* Ga dangling bond back-bonded to three N atoms near the Al₂SiO₅/GaN(0001) interface, 0.9 Å into the GaN from interface 1, the Ga face, (0001), of GaN against Al2SiO5, total charge +1, reaction: Ga-H + H on an anion → bare Ga + H2: HSE06 hybrid DFT (remark: one path at one site in one model; the reactants have a lower arrangement; not checked against measurements) E_initial w.r.t. isolated dangling bond (q = 0) + H₂(g) + hole at the GaN VB edge -2.36 eV